DFT results

1. a-Co–Y–Fe–B (45 at.% Co, 18 at.% Y, 10 at.% Fe and 27 at.% B): r²SCAN (remark: a learned potential made the glass; this method failed its lab check) vibrational thermal conductivity at 300 K 0.61 W/(m K)